Simulation summary

When Cu3Ba2O4Br2 in I4/mmm, #139 is calculated with DFT (r2SCAN), the shear modulus is 24.8 GPa, the elastic modulus is 64.9 GPa, the ν is 0.31, the mass density is 5.03 g/cm^3, the B is 41.2 GPa and the elastic anisotropy (universal index) is 2.5.